Task: estimate the GGA-PBEsol result for InBSb2 (space group P3m1) (-1.6% biaxial strain in the (11-20) plane).
Answer: ε_⊥ (normal to the (112̄0) plane) 2.047 %